Simulation summary

DFT (LDA) gives rutile RhO2 a D(E) averaged from about 0.2 eV below to about 0.2 eV above EF of 0.590 states/eV per atom.

vdW-DF-C09 predicts that Fe5Co2PdNi2 [P4/mmm] has a D(E) averaged from about 0.2 eV below to about 0.2 eV above EF of 1.147 states/eV per atom, a spin polarisation in the vicinity of the Fermi level of -74.26 % and a largest on-site spin moment of 2.911 μ_B.

DFT (PBE) predicts that Hf2CS2 [I4/mmm] (remark: doubtful) has a D(E) averaged from about 0.2 eV below to about 0.2 eV above EF of 0.076 states/eV per atom.

DFT (PBE) gives TiVS4 [P-3m1] a D(E) averaged from about 0.2 eV below to about 0.2 eV above EF of 0.439 states/eV per atom, a spin polarisation in the vicinity of the Fermi level of 5.96 % and a largest on-site spin moment of 0.501 μ_B.

DFT (PBEsol) gives WMo2 [Fmmm] a D(E) averaged from about 0.2 eV below to about 0.2 eV above EF of 0.571 states/eV per atom and an avg. Fermi velocity vF of 7.346 10⁵ m/s.

DFT (r2SCAN) gives CrTaTe4 [P2/m] (+2% strain applied along the [010] axis) a D(E) averaged from about 0.2 eV below to about 0.2 eV above EF of 0.285 states/eV per atom, a spin polarisation in the vicinity of the Fermi level of -2.99 % and a largest on-site spin moment of 3.108 μ_B.

vdW-DF-cx predicts that W3Mo2 [C2/m] has a D(E) averaged from about 0.2 eV below to about 0.2 eV above EF of 0.535 states/eV per atom.

DFT (PBE) predicts that WNb2 [P-3m1] has a D(E) averaged from about 0.2 eV below to about 0.2 eV above EF of 0.947 states/eV per atom and an avg. Fermi velocity vF of 4.801 10⁵ m/s.

SCAN predicts that Cu3PSb [Pmm2] (remark: doubtful) has a D(E) averaged from about 0.2 eV below to about 0.2 eV above EF of 0.334 states/eV per atom.

DFT (r2SCAN) gives A15 Mo3Ge [Pm-3n] (on the lattice of Mo3Si) a D(E) averaged from about 0.2 eV below to about 0.2 eV above EF of 0.482 states/eV per atom.

DFT (PBE) gives CoNiB2 [Pmn21] (-1.5% strain applied along the [100] axis) a D(E) averaged from about 0.2 eV below to about 0.2 eV above EF of 0.450 states/eV per atom, a strain energy of 1.579 meV per atom and a uniaxial stress (tension positive) of -4.506 GPa.

LAK predicts that BaCaNI [Pmm2] has a D(E) averaged from about 0.2 eV below to about 0.2 eV above EF of 0.062 states/eV per atom.